At the DFT-r2SCAN level, UCoSi₂ (space group Cmcm) shows a N(E_F) of 0.60 per eV per atom.

According to DFT-r2SCAN, Ti3CrRu4 (space group P4/mmm) has a N(E_F) of 0.33 per eV per atom.

According to DFT-r2SCAN, Ba₅La (space group P2/m) has a N(E_F) of 1.02 per eV per atom.

At the DFT-r2SCAN level, Ti₄Sb₂AsP (space group P-3m1) shows a N(E_F) of 0.36 per eV per atom.